Computed values

Q: What does r²SCAN + spin-orbit coupling give for Fe6RhPd (Cmmm)?
A: The orbital moments (spins along a, Rh) is 0.062 μB, the orbital moments (spins along b, Rh) is 0.060 μB and the orbital moments (spins along b, Pd) is 0.050 μB.

Q: What does r²SCAN + spin-orbit coupling give for Hf2ZrCo2Si3 (Cmcm)?
A: The orbital moments (spins along a, Zr) is 0.014 μB.